## bare Ru(0001), surface Ru atom (bonded to H and 9 Ru, and to S of the adsorbate; 0.1 Å above the adsorbate-free surface's top heavy atom) beside reacted HexSH (split into C6H13S (on Ru) and H (on Ru)), coverage 0.99 per nm²
PBEsol ΔSCF on r2SCAN+rVV10 geometries results
remark: its lab check passed, but had no case like this; other products may be lower
binding energy E_b of the ruthenium 3d5/2 level with respect to the Fermi energy after calibration to one experimental line: 279.78 eV
XPS chemical shift of Ru 3d5/2 from the substrate component: -0.21 eV

## clean RuAl(110) surface, surface Ru atom (bonded to H, 6 Al and 4 Ru, and to Si of the adsorbate; 0.1 Å above the adsorbate-free surface's top heavy atom; one of 2 alike) beside reacted SiH4 (split into SiH2 (on Ru) and 2 × H (on Ru)), surface concentration Γ = 1.00 nm⁻²
r2SCAN ΔSCF on r2SCAN+rVV10 geometries results
remark: its lab check passed, but had no case like this; its calibration, in a metal, may not carry over; other products may be lower
binding energy E_b of the ruthenium 3d5/2 level with respect to the Fermi energy after calibration to one experimental line: 278.93 eV

## a-SiO2 with OH coverage of 4.1 nm⁻², Ru atom (in a molecule with no bond to the surface; bonded to 7 C) of intact adsorbed tricarbonyl(1,3-cyclohexadiene)ruthenium, surface concentration Γ = 0.69 nm⁻²
PBEsol ΔSCF on r2SCAN+rVV10 geometries results
remark: its lab check passed, but had no case like this; one small patch, and a learned potential made the glass; the surface is metastable, as it has a lower form; its calibration, in a metal, may not carry over; less sure for a transition metal in a compound
Ru 3d5/2 binding energy (referenced to the vacuum level of the adsorbate-free surface, calibrated to one measured line): 286.90 eV

## Mo(110)-(2×1) with 0.5 ML of O in threefold hollow sites, Ru atom (bonded to 4 O) of intact adsorbed RuO4, surface concentration Γ = 0.89 nm⁻²
r2SCAN ΔSCF on r2SCAN+rVV10 geometries results
remark: its lab check passed, but had no case like this; partly dissociated, with a bond stretched by over 18%; its calibration, in a metal, may not carry over; at best metastable, as a reacted form is lower; a bond of the surface opens; less sure for a transition metal in a compound
binding energy E_b of the ruthenium 3d5/2 level with respect to the Fermi energy after calibration to one experimental line: 281.36 eV